First-principles data

| crystal | space group | case | theory | remark | result |
|---|---|---|---|---|---|
| (100)-oriented tetragonal ZrO2 surface | - | 10.8 Å film | DFT (r2SCAN) | - | mean distance to the nearest neighbour 2.035 Å; distance between the film's outermost nuclei 9.402 Å; shortest distance between two atoms 2.006 Å |
| (0001)-oriented trigonal Te surface | - | 6.0 Å film | DFT-PBEsol | doubtful | mean distance to the nearest neighbour 3.031 Å; shortest distance between two atoms 3.031 Å |
| VB | - | film with its surfaces parallel to the (110) planes, about 8 Å thick, with Hf for the outermost V | DFT-PBE | - | mean distance to the nearest neighbour 2.144 Å; height between the outermost atoms 6.566 Å; distance from a replaced site to the nearest atom of the rest of the film 2.154 Å |
| MgZnCl4 | C2/m, no. 12 | isolated sheet, 1 layer | PBE+D3(BJ) | - | mean distance to the nearest neighbour 2.483 Å; height between the outermost atoms 2.776 Å; lattice constant a 3.589 Å; lattice constant b 6.209 Å |
| hexagonal LaCl3 | P63/m | (0001) surface, 6.6 Å film | DFT (r2SCAN) | - | mean distance to the nearest neighbour 2.801 Å; distance between the film's outermost nuclei 4.671 Å; shortest distance between two atoms 2.746 Å |
| Cu2Sb2Se5 | P-3m1, no. 164 | isolated sheet, 2 layers | PBE+D3(BJ) | - | mean distance to the nearest neighbour 2.660 Å; height between the outermost atoms 27.59 Å; mean spacing of the layers 15.09 Å |
| (100)-oriented AlWMo surface | I4mm, no. 107 | 6.5 Å film | DFT (r2SCAN) | - | mean distance to the nearest neighbour 2.546 Å; distance between the film's outermost nuclei 5.240 Å; shortest distance between two atoms 2.467 Å |
| (11-20)-oriented InAlN2 surface | P3m1, no. 156 | 6.7 Å film | DFT-PBE | - | mean distance to the nearest neighbour 1.918 Å; distance between the film's outermost nuclei 5.359 Å; shortest distance between two atoms 1.822 Å |
| (001)-oriented rock-salt HfC surface | Fm-3m, no. 225 | 11.6 Å film | DFT-PBE | - | mean distance to the nearest neighbour 2.278 Å; distance between the film's outermost nuclei 9.299 Å; shortest distance between two atoms 2.224 Å |
| (11-20)-oriented WMoC surface | P3m1, no. 156 | 4.6 Å film | DFT-PBEsol | - | mean distance to the nearest neighbour 2.049 Å; distance between the film's outermost nuclei 3.219 Å; shortest distance between two atoms 2.013 Å |
| (110)-oriented NaAlAsI surface | Fmmm, no. 69 | 11.7 Å film | DFT-PBE | - | mean distance to the nearest neighbour 2.657 Å; distance between the film's outermost nuclei 10.96 Å; shortest distance between two atoms 2.355 Å |
| (010)-oriented Ir5CoAl6 surface | Cmmm, no. 65 | 6.4 Å film | DFT-PBE | - | mean distance to the nearest neighbour 2.551 Å; distance between the film's outermost nuclei 4.362 Å; shortest distance between two atoms 2.497 Å |
| Ta2ZrN3 | P-62m | (10-10) surface, 4.6 Å film | DFT-PBE | - | mean distance to the nearest neighbour 2.002 Å; distance between the film's outermost nuclei 3.918 Å; shortest distance between two atoms 1.929 Å |
| (11-20)-oriented CaPbS2 surface | R-3m, no. 166 | 8.1 Å film | DFT-PBEsol | - | mean distance to the nearest neighbour 2.716 Å; distance between the film's outermost nuclei 6.029 Å; shortest distance between two atoms 2.688 Å |
| GaAlO3 | R-3 | (10-11) surface, 16.1 Å film | DFT-PBEsol | - | mean distance to the nearest neighbour 1.849 Å; distance between the film's outermost nuclei 15.90 Å; shortest distance between two atoms 1.752 Å |
| Bi4InSbTe9 | Cm, no. 8 | isolated sheet, 2 layers | PBE+D3(BJ) | - | mean distance to the nearest neighbour 3.038 Å; height between the outermost atoms 17.61 Å; mean spacing of the layers 10.09 Å |
| MgLaAuAl | F-43m | (110) surface, 7.6 Å film | DFT-PBE | - | mean distance to the nearest neighbour 2.971 Å; distance between the film's outermost nuclei 5.840 Å; shortest distance between two atoms 2.923 Å |
| TiVO4 | P-421m | (100) surface, 4.6 Å film | DFT-PBEsol | - | mean distance to the nearest neighbour 1.791 Å; distance between the film's outermost nuclei 4.244 Å; shortest distance between two atoms 1.765 Å |
| (11-20)-oriented CuPt-type Ga2AsSb surface | - | 6.3 Å film | DFT-PBEsol | - | mean distance to the nearest neighbour 2.507 Å; distance between the film's outermost nuclei 4.874 Å; shortest distance between two atoms 2.443 Å |
| (11-20)-oriented HfNbCN surface | P3m1, no. 156 | 4.6 Å film | DFT-PBEsol | - | mean distance to the nearest neighbour 2.058 Å; distance between the film's outermost nuclei 3.031 Å; shortest distance between two atoms 1.998 Å |
| HfSeTe | Cm | sheet, 2 layers | PBE+D3(BJ) | - | mean distance to the nearest neighbour 2.732 Å; height between the outermost atoms 10.15 Å; mean spacing of the layers 6.438 Å |
| (001)-oriented ScAlN2 surface | I41/amd, no. 141 | 8.3 Å film | DFT-PBEsol | - | mean distance to the nearest neighbour 2.046 Å; distance between the film's outermost nuclei 6.462 Å; shortest distance between two atoms 1.911 Å |
| Ga | Cmce | (001) surface, 9.0 Å film | DFT-PBEsol | - | mean distance to the nearest neighbour 2.513 Å; distance between the film's outermost nuclei 6.652 Å; shortest distance between two atoms 2.509 Å |
| hexagonal La2O2S | P-3m1 | (11-20) surface, 6.1 Å film | DFT-PBE | - | mean distance to the nearest neighbour 2.444 Å; distance between the film's outermost nuclei 4.186 Å; shortest distance between two atoms 2.274 Å |